Simulation summary

r2SCAN meta-GGA run on triclinic ZnCu2Al2S6 (space group P1, No. 1) finished: ρ = 3.362 g/cm^3, mean nearest-neighbour distance = 2.242 Å, a-axis length = 6.407 Å, unit-cell parameter b = 6.410 Å, lattice parameter c = 7.083 Å, mean radius of the first coordination shell around the sulfur site = 2.275 Å
r2SCAN meta-GGA run on LaLu5Ru4Ni2 (space group I4/mmm) finished: ρ = 11.42 g/cm^3, mean nearest-neighbour distance = 2.862 Å, a-axis length = 4.743 Å, lattice parameter c = 19.85 Å, mean distance between the lanthanum site and the 14 closest atoms = 3.130 Å
HSE06 hybrid DFT run on orthorhombic Ag2ZnGeSe4 (space group Pmn2_1, No. 31) finished: ρ = 5.532 g/cm^3, mean nearest-neighbour distance = 2.445 Å, a-axis length = 7.929 Å, unit-cell parameter b = 7.411 Å, lattice parameter c = 6.841 Å, mean distance between the silver site and the 4 closest atoms = 2.660 Å
r2SCAN meta-GGA run on orthorhombic Ba3CrN3 (space group Cmcm, No. 63) finished: ρ = 5.718 g/cm^3, mean nearest-neighbour distance = 2.169 Å, a-axis length = 9.041 Å, unit-cell parameter b = 11.14 Å, lattice parameter c = 5.836 Å, mean distance between the chromium site and the 3 closest atoms = 1.758 Å